Relaxed structures from a DFT study of Ge on Al's site next to Zr on Al's site in Al2O3 (R-3c)

They can include metastable forms, forms that only their symmetry keeps from distorting, and reference structures, such as a clean host or a free molecule. Many lattices were held, and may come from another functional. Learned potentials proposed many of the starting structures, and made any amorphous part.

A supercell with the defect (74 Al, 1 Ge, 114 O and 1 Zr atoms, charge +1, net moment 1 μB), relaxed in HSE06:
190
Lattice="4.7596 10.9917 -4.3321 7.1393 -9.6178 -4.3321 -11.8989 -1.374 -4.3321" pbc="T T T"
Al 0.025 0.005 -11.097
Al 0.032 -2.785 -10.618
Al -2.364 1.42 -10.618
Al 2.399 1.38 -10.591
O -0.919 -4.163 -9.781
O -3.164 -2.972 -9.784
O 1.663 -2.875 -9.752
O -0.604 -1.253 -9.784
O -3.372 0.104 -9.784
O -0.695 1.287 -9.782
O -3.102 2.879 -9.752
O -0.921 4.138 -9.756
O -3.108 5.394 -9.754
O -3.118 -5.43 -9.741
O 4.036 -1.265 -9.746
O 1.502 0.015 -9.742
O 6.22 -0.002 -9.745
O 4.039 1.262 -9.744
O 1.658 2.864 -9.747
Al -4.784 -5.501 -8.909
Al 0.023 -5.515 -8.913
Al 2.396 -1.392 -8.909
Al 7.138 -1.381 -8.914
Al 4.766 2.747 -8.901
Al -4.752 2.772 -8.909
Al 0.004 2.779 -8.913
Al -2.389 6.873 -8.905
Zr -2.379 -1.374 -8.783
Al -4.758 -8.242 -8.423
Al -2.376 -4.264 -8.438
Al 2.396 -4.138 -8.435
Al 4.756 0.002 -8.423
Al 9.519 0 -8.416
Al -4.886 0.068 -8.438
Al 0.121 0.076 -8.438
Al -2.374 4.145 -8.435
Al 2.387 4.112 -8.416
Al -4.753 8.243 -8.428
O -3.828 -9.616 -7.589
O -1.653 -8.365 -7.574
O -6.413 -8.344 -7.59
O -4.034 -6.758 -7.576
O 0.738 -6.776 -7.582
O -1.438 -5.56 -7.58
O -6.221 -5.487 -7.589
O 3.311 -5.505 -7.588
O 0.762 -4.277 -7.583
O -4.032 -4.234 -7.576
O 5.484 -4.234 -7.584
O -1.528 -2.869 -7.618
O -6.466 -2.643 -7.583
O 3.102 -2.643 -7.588
O 7.857 -2.644 -7.601
O -4.101 -1.364 -7.618
O 0.923 -1.375 -7.577
O 5.673 -1.381 -7.59
O 10.441 -1.374 -7.572
O -6.476 -0.096 -7.58
O 3.109 -0.113 -7.576
O 7.867 -0.111 -7.571
O -1.511 0.112 -7.619
O -4.031 1.487 -7.577
O 0.774 1.535 -7.579
O 5.482 1.494 -7.589
O 10.248 1.487 -7.572
O -6.217 2.75 -7.575
O -1.437 2.8 -7.583
O 3.31 2.752 -7.574
O 8.06 2.761 -7.601
O -4.023 4.009 -7.589
O 0.739 4.028 -7.582
O 5.489 4.015 -7.579
O -6.4 5.604 -7.59
O -1.648 5.62 -7.588
O 3.111 5.604 -7.571
O -3.835 6.867 -7.584
O 0.926 6.87 -7.573
O -6.399 8.127 -7.601
O -1.661 8.132 -7.573
O -4.028 9.726 -7.58
Al 9.51 -2.772 -6.764
Al 7.122 1.394 -6.764
Al -7.14 -6.853 -6.747
Al -2.383 -6.892 -6.726
Al 2.383 -6.871 -6.738
Al -4.85 -2.772 -6.743
Al 0.066 -2.813 -6.743
Al 4.745 -2.756 -6.747
Al -7.158 1.388 -6.726
Al 2.4 1.383 -6.726
Al -2.356 1.464 -6.743
Al -4.745 5.488 -6.747
Al -0.001 5.5 -6.738
Al 4.764 5.492 -6.731
Al -2.386 9.616 -6.731
Al -4.75 -5.497 -6.261
Al 0.003 -5.524 -6.254
Al 4.757 -5.496 -6.26
Al -7.166 -1.362 -6.254
Al 2.376 -1.364 -6.261
Al 7.091 -1.383 -6.286
Al -9.524 2.729 -6.259
Al -4.767 2.741 -6.261
Al 0.022 2.765 -6.254
Al 4.744 2.762 -6.259
Al -2.379 6.869 -6.26
Al 7.14 6.872 -6.26
Al 2.378 -9.615 -6.24
Al 2.378 6.868 -6.24
Ge -2.38 -1.374 -6.038
O 4.031 -9.732 -5.412
O 1.652 -8.131 -5.413
O 6.406 -8.134 -5.413
O -0.92 -6.879 -5.404
O 3.837 -6.867 -5.423
O -3.1 -5.609 -5.414
O 1.652 -5.613 -5.414
O 6.404 -5.611 -5.414
O -5.491 -4.008 -5.416
O -0.712 -4.021 -5.394
O 4.022 -4.014 -5.422
O -3.319 -2.786 -5.371
O 1.456 -2.751 -5.416
O 6.197 -2.751 -5.42
O -8.068 -2.746 -5.414
O -10.248 -1.487 -5.413
O -5.507 -1.495 -5.394
O -0.686 -1.481 -5.371
O 4.016 -1.491 -5.423
O -7.878 0.114 -5.404
O -3.134 0.146 -5.37
O 1.647 0.12 -5.414
O 6.372 0.129 -5.449
O -10.447 1.367 -5.412
O -5.688 1.368 -5.414
O -0.922 1.395 -5.394
O 3.829 1.379 -5.415
O -7.869 2.628 -5.415
O -3.106 2.637 -5.416
O 1.657 2.643 -5.404
O 6.375 2.668 -5.409
O -5.476 4.224 -5.423
O -0.725 4.238 -5.414
O 4.027 4.242 -5.412
O -3.295 5.491 -5.421
O 1.456 5.497 -5.413
O 6.217 5.503 -5.414
O -0.731 6.758 -5.423
O 4.03 6.762 -5.413
O 1.653 8.358 -5.412
O 6.412 8.355 -5.423
O 3.834 9.619 -5.412
Al 4.753 -8.239 -4.582
Al 2.381 -4.131 -4.573
Al -9.525 -0.005 -4.569
Al 4.731 -0.011 -4.58
Al -2.373 4.128 -4.573
Al 2.377 4.129 -4.569
Al 4.766 8.247 -4.582
Al -2.355 -4.169 -4.536
Al -4.813 0.003 -4.536
Al 0.029 0.045 -4.536
Al 2.377 -6.863 -4.096
Al -4.786 -2.756 -4.056
Al 0.02 -2.766 -4.056
Al 4.736 -2.754 -4.103
Al -7.153 1.372 -4.084
Al -2.375 1.401 -4.057
Al 2.384 1.387 -4.084
Al -0.005 5.491 -4.096
Al 4.759 5.493 -4.091
O 3.109 -5.38 -3.252
O -1.65 -2.856 -3.251
O 3.095 -2.862 -3.256
O -4.03 -1.265 -3.251
O -1.461 0.001 -3.251
O 3.104 5.375 -3.257
O 0.927 -4.13 -3.241
O 0.726 -1.259 -3.241
O -6.223 0 -3.239
O 3.281 0.001 -3.25
O -4.033 1.259 -3.241
O 0.73 1.267 -3.239
O -1.647 2.868 -3.241
O 3.1 2.866 -3.242
O 0.917 4.121 -3.247
Al -2.38 -1.374 -2.388
Al 2.376 -1.376 -2.406
Al 0 2.754 -2.399
Al 0.002 0 -1.908
